Computed values

Task: estimate the DFT (r2SCAN) result for Si on Zn's site in ZnTe in F-43m (neutral, Si relaxed off the site, like an interstitial beside a vacancy).
Answer: displacement of Si from the lattice site 1.78 Å